| Crystal | Space group | Case | experimental value | Method | Result |
|---|---|---|---|---|---|
| Al₄SiC₄ | P6₃mc | -1.5% biaxial strain in the (0001) plane | - | PET-OMAD-S (machine-learned potential) | wavenumber of the lowest-lying optical phonon at the Brillouin zone centre (negative if imaginary) 78.96 cm⁻¹ |
| B1 AlN | - | +1.2% biaxial strain in the (001) plane | unstrained AlN (P63mc): thermal conductivity 260 W/(m K) (substrate ceramic), thermal conductivity 170 W/(m K) (packaging material); unstrained AlN (hexagonal, P63mc): thermal conductivity 285 W/(m K) | r²SCAN | wavenumber of the lowest-lying optical phonon at the Brillouin zone centre (negative if imaginary) 422.7 cm⁻¹; mean phonon thermal conductivity κph at a temperature of 300 K 68.10 W/(m·K); phonon thermal conductivity κph in the plane normal to c at 300 K 64.95 W/(m·K); lattice thermal conductivity in the c direction at 300 K 74.40 W/(m·K); average κL at 300 K (isotopically pure) 68.14 W/(m·K) |